Calculated properties

formula  system  theory  remark  result
free-standing (101) slab of polar orthorhombic (Pca21) ZrO₂ with 8 cation layers  polar axis c, with 4 H2O taken up on each face and 1 × (H⁺ taken off on the positive face and H⁺ added on the negative face) per 37 Å² cell  r2SCAN+rVV10  not checked against measurements  separation of cation layers 1 and 2 (layer 1 at the face with positive polarization charge) 1.806 Å; separation of cation layers 2 and 3 (layer 1 at the face with positive polarization charge) 1.834 Å; separation of cation layers 3 and 4 (layer 1 at the face with positive polarization charge) 1.829 Å; separation of cation layers 4 and 5 (layer 1 at the face with positive polarization charge) 1.833 Å; separation of cation layers 5 and 6 (layer 1 at the face with positive polarization charge) 1.832 Å; separation of cation layers 6 and 7 (layer 1 at the face with positive polarization charge) 1.829 Å
free-standing (111) slab of polar orthorhombic (Pca21) Hf₀.₅Zr₀.₅O₂ with 5 cation layers  polar axis c, Hf and Zr in alternate planes, with 2 H2O taken up on each face per 45 Å² cell  r2SCAN+rVV10  not checked against measurements  separation of cation layers 1 and 2 (layer 1 at the face with positive polarization charge) 2.877 Å; separation of cation layers 2 and 3 (layer 1 at the face with positive polarization charge) 2.983 Å; separation of cation layers 3 and 4 (layer 1 at the face with positive polarization charge) 2.968 Å; separation of cation layers 4 and 5 (layer 1 at the face with positive polarization charge) 2.969 Å
free-standing (101) slab of polar orthorhombic (Pca21) HfO₂ with 8 cation layers  polar axis c, with 1 × (Cl⁻ added on the positive face and H⁺ added on the negative face) per 36 Å² cell  r2SCAN+rVV10  not checked against measurements  separation of cation layers 1 and 2 (layer 1 at the face with positive polarization charge) 1.626 Å; separation of cation layers 2 and 3 (layer 1 at the face with positive polarization charge) 1.880 Å; separation of cation layers 3 and 4 (layer 1 at the face with positive polarization charge) 1.756 Å; separation of cation layers 4 and 5 (layer 1 at the face with positive polarization charge) 1.855 Å; separation of cation layers 5 and 6 (layer 1 at the face with positive polarization charge) 1.774 Å; separation of cation layers 6 and 7 (layer 1 at the face with positive polarization charge) 1.913 Å